Formula; System; Theory; Remark; E(0/-1) − EV, with EV of amorphous In3GaZn2O8 [eV]; Separation between the amorphous In3GaZn2O8 conduction-band edge and the 0/-1 trap level, EC − Et [eV]; E(0/-1) − EV, with EV of amorphous Al2O3 [eV]; Separation between the amorphous Al2O3 conduction-band edge and the 0/-1 trap level, EC − Et [eV]
interstitial O near the interface of amorphous Al2O3 on amorphous In3GaZn2O8; 2.6 Å into the amorphous In3GaZn2O8 from interface 2, bonded to 1 O + 1 Zn at charge +1, bonded to 1 Ga + 1 In + 1 Zn at charge -2; hybrid DFT (HSE06); "one site in one model; a metastable level; the glass itself may hold the carrier; its depth differs with its charge; this method missed its lab check"; 1.48; 0.78; 1.97; 3.47